Calculated properties

LAK with a full core hole on r2SCAN geometries run on low-density a-InGaZnO4 (ρ = 4.75 g/cm³), O atom (neighbours Zn at 1.83 Å (which has 3 O), Ga at 1.85 Å (4 O), Ga at 2.15 Å (5 O)), quenched structure 8, no defects, broadening of 1 eV, energy axis shifted so the ZnO peak matches experiment (remark: not checked against measurements; a learned potential made the glass) finished: O K-edge XAS peak cross-section (1st of 4 peaks) = 0.93 Mb, σ_peak (O K-edge, 2nd of 4 peaks) = 0.66 Mb, O K-edge XAS peak height (absolute cross section, 3rd of 4 peaks) = 0.71 Mb, O K-edge absorption cross section at the 4th of 4 peaks = 0.46 Mb